{"compound": "Ag1 Bi3 Te5", "space_group": "#156", "method": "r²SCAN+rVV10", "energy of formation [eV per atom]": -0.2}
{"compound": "half-Heusler HfCoBi (110) surface", "space_group": "#216", "system": "no spin", "method": "r²SCAN", "ionization potential [eV]": 4.1}
{"compound": "Hf4 N6 Tb1", "space_group": "#63", "method": "r²SCAN", "energy of formation [eV per atom]": -2.0}
{"compound": "As1 P1 Sr2 Zn1", "space_group": "#36", "method": "r²SCAN+rVV10", "energy of formation [eV per atom]": -1.1}
{"compound": "Sr2Bi2Se5", "space_group": "P-3m1", "system": "interstitial N", "method": "r²SCAN+rVV10, against HSE06's band edges", "defect's donor level, below the conduction-band bottom [eV]": 1.11, "defect's acceptor level, above the valence-band top [eV]": 0.43, "defect's deepest level, from the nearer band edge [eV]": 0.43}
{"compound": "CrNi6Sn", "space_group": "P-6m2", "method": "r²SCAN", "volume [Å³ per atom]": 12}
{"compound": "δ-SrSiO3", "method": "r²SCAN (on a learned potential's structures, which DFT didn't relax again where its forces were small, with any size correction from that potential's own relaxations)", "migration barrier for interstitial Cu along the easiest path [eV]": 0.782}
{"compound": "Os1 Rh48 W23", "space_group": "#6", "method": "r²SCAN", "volume [Å³ per atom]": 14}
{"compound": "Sr6HfO8", "space_group": "Fm-3m", "system": "(210) surface", "method": "r²SCAN", "surface energy [J/m²]": 1.1}
{"compound": "La1 O8 Rb1 W2", "space_group": "#12", "method": "r²SCAN", "bulk modulus [GPa]": 93}
{"compound": "Co1 Fe2 Ga4", "space_group": "#12", "method": "r²SCAN", "density [g/cm³]": 7.77, "energy above competing phases [meV/atom]": 130, "cohesive energy [eV/atom]": 3.66, "states at Fermi level [per eV per atom]": 0.31}
{"compound": "As4 Se3 (021) surface", "space_group": "#62", "method": "r²SCAN+rVV10", "surface energy [J/m²]": 0.2}
{"compound": "B1 C1 Mo2", "space_group": "#63", "method": "GGA-PBEsol", "energy of formation [eV per atom]": -0.3}
{"compound": "Cr1 Li4 O6 Ti1", "space_group": "#5", "method": "r²SCAN+U", "volume [Å³ per atom]": 9}
{"compound": "Se9 Sn2 Sr4", "space_group": "#55", "method": "r²SCAN+rVV10", "bulk modulus [GPa]": 40}
{"compound": "Fe2 Pd5", "space_group": "#15", "system": "neutral V_Fe center", "method": "r²SCAN", "change of the net moment by a vacancy [μB]": -2.93}
{"compound": "Au1 Pd16 Se31", "space_group": "#1", "method": "r²SCAN", "bulk modulus [GPa]": 53}
{"compound": "AgCd2AlO4", "space_group": "I-42m", "method": "r²SCANh", "calculated least direct gap [eV]": 1.50, "density [g/cm³]": 6.18, "energy above competing phases [meV/atom]": 84}
{"compound": "Al2 Ni1 Sc1 (010) surface", "space_group": "#63", "method": "learned potential, on a structure that it relaxed and DFT didn't", "adsorption energy of H by a learned potential, on a structure that it relaxed and DFT didn't [eV]": -0.49, "adsorption energy of CO by a learned potential, on a structure that it relaxed and DFT didn't [eV]": -1.52, "adsorption energy of H less that of CO by a learned potential, on a structure that it relaxed and DFT didn't [eV]": 1.03}
{"compound": "Ca7 Mg4 O12 Pt1", "space_group": "#156", "method": "PBE0", "largest atomic moment [μB]": 1.25, "magnetisation [T]": 0.00, "lead of parallel spins over the best other order [meV per magnetic atom]": -2}
{"compound": "Fe1 O4 Sb1", "space_group": "#109", "method": "r²SCAN+U", "energy of formation [eV per atom]": -1.7}
{"compound": "α-PbO2-type MnF2", "method": "r²SCAN+U", "calculated least direct gap [eV]": 3.88, "observed": "MnF2 (rutile, P42/mnm): band gap = 9.0 eV"}
{"compound": "N4 Sc2 Zr3", "space_group": "#12", "method": "r²SCAN+rVV10", "shear modulus [GPa]": 134, "Young's modulus [GPa]": 329}
{"compound": "C7 Ga1 Si4 V20 (001) surface", "space_group": "#35", "method": "r²SCAN", "surface energy [J/m²]": 2.7}